At the r²SCAN level, P substituting for Si in plane 5 (site 4, 4 Si neighbors) at the a-Ti0.50Si0.50/Si interface, sample 14 shows an extra volume due to the impurity atom of 1.31 Å3, an energy change remaining after removal of the dopant of 0.00012 eV and a residual volume change after dopant removal (absolute value) of 0.29 Å3.